Within r2SCAN meta-GGA, Al migration by the interstitial mechanism in NbC (Fm-3m) (remark: not checked against measurements) is found to have a migration barrier in all three dimensions of 2.49 eV and a formation energy of the highest transition state for Al migration, referenced to bulk Al of 9.24 eV.
the CH3CHC/TiSi(210) adsorption system (Si-terminated surface, crystal axes chosen so that b < c < a) was studied in RPBE//rev-vdW-DF2 (remark: the same calculation in rev-vdW-DF2 missed its lab check), where its ΔE_form (ref. CH4(g) and H2(g)) equals 3.66 eV.
an additional Sb atom in porous low-k organosilicate (SiCOH) containing two CH3 groups for every three Si (0 charge state, average over supercells) was studied in r2SCAN+rVV10 on r2SCAN geometries (remark: not checked against measurements; the glass is a bond-switching model; charge or spin leaves the guest in some cells; a saddle is unconfirmed), where its migration energy barrier to a distance of 10 Å, referenced to the lowest site equals 2.28 eV.
an adatom of Cl on free-standing pentagonal monolayer PdS2 was studied in HSE06 hybrid DFT (remark: such sites, shapes and spins missed their lab check), where its vertical distance of Cl above the outermost atomic plane, charge 0 equals 1.89 Å, its Bader net charge on chlorine in charge state 0 equals -0.45 e, its net spin polarization N_↑ − N_↓ in the -1 charge state equals 0.0 μ_B, its minimum Cl–Pd distance for defect charge -1 equals 2.85 Å, its vertical distance of Cl above the outermost atomic plane, charge -1 equals 2.17 Å and its Bader net charge on chlorine in charge state -1 equals -0.72 e.